Q: What does r2SCAN+rVV10 give for the cesium rubidium potassium hydride CsRbK<sub>2</sub>H<sub>4</sub> (space group I4/mmm, tetragonal)?
A: The m<sub>e</sub>* (∥ ab) is 0.55 m_e and the conduction-band effective mass along c is 0.52 m_e.

Task: estimate the r2SCAN+rVV10 result for the silver copper plutonium chloride AgCu<sub>2</sub>PuCl<sub>8</sub> (space group P-1, triclinic).
Answer: electron effective mass m<sub>e</sub>* at 15° to [1−11] 3.1 m_e, electron effective mass m<sub>e</sub>* at 16° to [011] 11 m_e and electron effective mass m<sub>e</sub>* at 20° to [11−1] 14 m_e